First-principles data

Si7C6Ge (R3m) / r2SCAN+rVV10 / N(E) within ~0.4 eV of EF 0.117 states/eV per atom
GaPtCa (Pnma), +1% uniaxial deformation along [100] / r²SCAN / N(E) within ~0.4 eV of EF 0.519 states/eV per atom / E_strain 0.528 meV atom⁻¹ / uniaxial normal stress (compression negative) 0.707 GPa
Nb2W2S5TeSe2 (Pm), +1.12% shear strain between [010] and [100] / r2SCAN+D3(BJ) / N(E) within ~0.4 eV of EF 0.316 states/eV per atom / E_strain 0.542 meV atom⁻¹ / tangential stress 0.739 GPa
Ti2ZrN3 (P2/m) / GGA-PBEsol / N(E) within ~0.4 eV of EF 0.403 states/eV per atom
ReMo3S5Se3 (P3m1), uniaxial ε_[1-100] = +3%, ε⊥ = 0 / PBE+D3(BJ) / N(E) within ~0.4 eV of EF 0.238 states/eV per atom / spin polarization around the Fermi energy 13.79 % / maximum local spin moment 0.280 μB / E_strain 7.600 meV atom⁻¹ / uniaxial normal stress (compression negative) 4.320 GPa
Ta3Nb5N8 (P3m1), +1.5% uniaxial strain along [0001], other dimensions held / GGA-PBEsol / N(E) within ~0.4 eV of EF 0.098 states/eV per atom / E_strain 5.823 meV atom⁻¹ / uniaxial normal stress (compression negative) 11.89 GPa
AlBAs2 (Amm2) / PBE+D3(BJ) / N(E) within ~0.4 eV of EF 0.110 states/eV per atom
HfTi2Mo3N6 (P3m1) / BLYP / N(E) within ~0.4 eV of EF 0.537 states/eV per atom
Sb6AlP4As3 (R3m) / GGA-PBEsol / N(E) within ~0.4 eV of EF 0.178 states/eV per atom
Mo3TaS6Se2 (Pm), -2% (001) biaxial strain / PBE+D3(BJ) (remark: doubtful) / N(E) within ~0.4 eV of EF 0.276 states/eV per atom
CuCo5S8 (F-43m) / rSCAN / N(E) within ~0.4 eV of EF 0.512 states/eV per atom
MnZnO2 (P3m1), spins ferromagnetic / PBE+U / N(E) within ~0.4 eV of EF 0.036 states/eV per atom / spin polarization around the Fermi energy 73.74 % / maximum local spin moment 4.469 μB
Pt2Ge3 (Pnma), +2.4% uniaxial strain along [001] / r²SCAN / N(E) within ~0.4 eV of EF 0.252 states/eV per atom / E_strain 5.440 meV atom⁻¹ / uniaxial normal stress (compression negative) 4.164 GPa
Al6Cu4CoRu (P2/m), under 6 GPa / GGA-PBEsol / N(E) within ~0.4 eV of EF 0.422 states/eV per atom
Nb2RuVO8 (Immm) / GGA-PBEsol (remark: doubtful) / N(E) within ~0.4 eV of EF 0.512 states/eV per atom / spin polarization around the Fermi energy 56.72 % / maximum local spin moment 1.095 μB
Pd3Pt5Si8 (Pm), uniaxial ε_[001] = +2%, ε⊥ = 0 / GGA-PBEsol / N(E) within ~0.4 eV of EF 0.270 states/eV per atom / E_strain 4.936 meV atom⁻¹ / uniaxial normal stress (compression negative) 5.180 GPa
LaRh3 (R-3m), at 6 GPa / GGA-PBEsol / N(E) within ~0.4 eV of EF 0.912 states/eV per atom
TiWTa4C6 (C2/m), -2.4% (100) biaxial strain / GGA-PBE / N(E) within ~0.4 eV of EF 0.326 states/eV per atom / E_strain 24.84 meV atom⁻¹ / half-trace of the in-plane stress tensor (compression negative) -15.61 GPa
IrRu6 (P-3m1), under 1.5 GPa / GGA-PBEsol / N(E) within ~0.4 eV of EF 0.816 states/eV per atom
Nb2TaHfN4 (P-6m2), ordered, space group P-6m2, 20% unlike pairs / GGA-PBEsol / N(E) within ~0.4 eV of EF 0.274 states/eV per atom
W2NbTa (C2/m), ordered, space group C2/m, 67% unlike pairs / GGA-PBE / N(E) within ~0.4 eV of EF 0.700 states/eV per atom / energy relative to the P2/m ordering -5.249 meV atom⁻¹
Pd4SnTe5Se5 (P3m1) / rev-vdW-DF2 / N(E) within ~0.4 eV of EF 0.494 states/eV per atom
Al12CuAgIr2 (P3m1), under 5 GPa / r²SCAN / N(E) within ~0.4 eV of EF 0.315 states/eV per atom
In5Cu6Ag (P3m1) / r2SCAN+D3(BJ) / N(E) within ~0.4 eV of EF 0.335 states/eV per atom